aqueous [Zr(P2O7)(H2O)6] complex, square antiprismatic, singlet, ligand bound by 2 phosphoryl O; ligand, in any protonation state: pyrophosphate by B3LYP-D4/C-PCM with 12 explicit outer waters -> mean Zr–O_phosphoryl distance 2.077 angstrom, Zr–water bond distance (avg.) 2.285 angstrom, nHB donated to outer-shell waters 7, number of HOH···solute hydrogen bonds from the outer waters 7